Calculated properties

r2SCAN meta-GGA predicts that an O atom (bonded to 3 In; 3.19 Å from the defect) at an O vacancy holding two H (charge 0; as two H on metals; the missing O was bonded to 2 In and 2 Zn; nearest metals In at 2.0 Å, Zn at 2.2 Å, In at 2.3 Å, Zn at 2.5 Å and Zn at 3.5 Å) in reduced-density amorphous InGaZnO4 (ρ = 5.53 g cm⁻³) (remark: not checked against measurements; a learned potential made the glass; with the core hole its sign may differ) has an O 1s XPS binding energy shift (initial-state approximation) referenced to the mean of all O sites in the defect-free film of -0.57 eV and an initial-state O 1s core-level binding energy shift relative to the same atom in the defect-free structure of 0.04 eV.